Computed values

## the reaction Al(C2H5)2I* → Al(C2H5)I* + C2H5* on Al/Cu-terminated θ-CuAl2(101)
harmonic transition-state theory on RPBE//rev-vdW-DF2 results
remark: the barrier may be far too high, as the path may not begin at the reactant's lowest pose; no saddle was found on the path
log10 of the site-normalized backward rate constant in s⁻¹ at unit coverages, 300 °C: 8.9
log10 γ at 300 °C, γ = reaction probability per gas-surface collision: -3.6

## *HCHO → *HCO + *H on Rh(111) predosed with fluorine to 11.9 atoms nm⁻², surface cell area 1.01 nm²
harmonic transition-state theory on optB88-vdW//rev-vdW-DF2 results
remark: the same calculation in rev-vdW-DF2 missed its lab check on clean surfaces' barriers; an adsorbed state may be short-lived; the barrier may be too high, as the path starts above the reactants' lowest state; only an estimate, as no saddle converged
log10 of the site-normalized backward rate constant in s⁻¹ at unit coverages, 300 °C: 11.5

## reaction Ru(CH3)Cp(CO)* → Ru(CH3)(Cp)* + CO* on Ru(0001)
harmonic transition-state theory on optB88-vdW//rev-vdW-DF2 results
remark: the same calculation in rev-vdW-DF2 missed its lab check on barriers; an adsorbate's ring lies on the surface, and has nearly left its metal
log10 of the site-normalized backward rate constant in s⁻¹ at unit coverages, 300 °C: 7.2

## dissociation of adsorbed HCOOH into adsorbed HCO and adsorbed OH on Mo(110) bearing 2.3 acetylacetonate ligands per nm², 1.75 nm² cell, acac: acetylacetonate
harmonic transition-state theory on optB88-vdW//rev-vdW-DF2 results
remark: the same calculation in rev-vdW-DF2 missed its lab check on clean surfaces' barriers; the layer rearranges into a higher form than its reference, and a lower one may exist; the layer rearranges into a lower form than its reference; the layer has a lower arrangement that the search missed
log10 of the site-normalized backward rate constant in s⁻¹ at unit coverages, 300 °C: -5.5